DFT results

tetragonal CaZnSbF (P4/nmm, tetragonal)
functional: r²SCAN
ratio of bulk modulus to shear modulus: 2.69
longitudinal sound velocity: 4.05 km/s
vt: 2.02 km/s
mean acoustic wave velocity: 2.26 km/s
ΘD: 249 K
minimum phonon thermal conductivity: 0.61 W m⁻¹ K⁻¹

tetragonal Hf₂Pt₂GaBi (I4̄2d, tetragonal)
functional: r²SCAN
ratio of bulk modulus to shear modulus: 2.35
longitudinal sound velocity: 4.06 km/s
vt: 2.12 km/s
mean acoustic wave velocity: 2.37 km/s
ΘD: 255 K
minimum phonon thermal conductivity: 0.61 W m⁻¹ K⁻¹

monoclinic Hf₂Pd₂Zn₃ (C2/m, monoclinic)
functional: r²SCAN
remark: metallic, and in good metals electrons carry most of the heat
ratio of bulk modulus to shear modulus: 2.43
longitudinal sound velocity: 4.47 km/s
vt: 2.31 km/s
mean acoustic wave velocity: 2.58 km/s
ΘD: 302 K
minimum phonon thermal conductivity: 0.78 W m⁻¹ K⁻¹

FeV2O5 (Cmcm)
functional: r²SCAN+U
ratio of bulk modulus to shear modulus: 2.43
longitudinal sound velocity: 8.20 km/s
vt: 4.23 km/s
mean acoustic wave velocity: 4.73 km/s
ΘD: 630 K
minimum phonon thermal conductivity: 1.9 W m⁻¹ K⁻¹

triclinic C₉H₉Cl₂NO (P1̄, triclinic)
functional: r²SCAN+rVV10
ratio of bulk modulus to shear modulus: 2.44
longitudinal sound velocity: 3.42 km/s
vt: 1.76 km/s
mean acoustic wave velocity: 1.97 km/s
ΘD: 266 K
minimum phonon thermal conductivity: 0.79 W m⁻¹ K⁻¹

orthorhombic CeCoSi₂ (Cmcm, orthorhombic)
functional: r²SCAN
remark: metallic, and in good metals electrons carry most of the heat
ratio of bulk modulus to shear modulus: 1.64
longitudinal sound velocity: 5.81 km/s
vt: 3.37 km/s
mean acoustic wave velocity: 3.74 km/s
ΘD: 436 K
minimum phonon thermal conductivity: 1.1 W m⁻¹ K⁻¹

KSbO3 (Fd-3m)
functional: r²SCAN
ratio of bulk modulus to shear modulus: 1.59
longitudinal sound velocity: 7.10 km/s
vt: 4.16 km/s
mean acoustic wave velocity: 4.61 km/s
ΘD: 563 K
minimum phonon thermal conductivity: 1.4 W m⁻¹ K⁻¹

tetragonal Ca₂CoIr₃Ga₄ (P4̄m2, tetragonal)
functional: r²SCAN
remark: metallic, and in good metals electrons carry most of the heat
ratio of bulk modulus to shear modulus: 4.45
longitudinal sound velocity: 4.03 km/s
vt: 1.68 km/s
mean acoustic wave velocity: 1.90 km/s
ΘD: 216 K
minimum phonon thermal conductivity: 0.60 W m⁻¹ K⁻¹